Calculated properties

Calculations on a substitutional zinc atom in diamond (C) (charge +1, spin 3/2, about Td symmetry, nucleus: C with 4 C at 1.53 to 1.54 Å, 3.72 Å from the atom with the most spin, mean of 12 alike) with r²SCAN on HSE06 geometries (remark: in a test radical the isotropic part was over 25% off the all-electron value) yield an isotropic ¹³C hyperfine coupling a of 1.67 MHz and an axial ¹³C hyperfine coupling b (A∥ = a + 2b) of 0.62 MHz.
Calculations on a selenium-on-carbon substitution in 4H-SiC (4H polytype, charge +1, spin 1/2, on the hexagonal site of C, about Cs symmetry, nucleus: C with 4 Si at 1.84 to 1.89 Å, 1.84 Å from the atom with the most spin, mean of 2 alike) with PBEsol on HSE06 geometries yield an isotropic ¹³C hyperfine coupling a of 14.7 MHz, an axial ¹³C hyperfine coupling b (A∥ = a + 2b) of 1.54 MHz and a net spin on the atom (in its Voronoi cell) of 0.023 electrons.